1. a Si vacancy near the interface of Si3N4 on Si(111), 7.0 Å into the Si from interface 1, at a site bonded to 4 Si: HISS (remark: one site in one model; one charge is only metastable; a nearby site is lower; a lower state of another sort isn't counted; not converged with the cell's size; the same calculation in HSE06 missed its lab check) transition level above valence band of Si (-1/-2) 1.54 eV
2. rutile GeO<sub>2</sub> (P42/mnm) with F at 1.04% of the O positions and a dopant density of 7.5 × 10²⁰ /cm³, periodic arrangement of neutral dopant atoms, cell size and shape as in the undoped r2SCAN bulk: r²SCAN (remark: not checked against measurements) mean linear lattice strain if the cell were freed 0.226 %, lattice strain along c if the cell were freed 0.279 %, lattice strain perpendicular to c if the cell were freed 0.200 %, linear lattice strain per dopant density 3.03 Å³, computed change in the band gap from the dopants' lattice strain alone -0.097 eV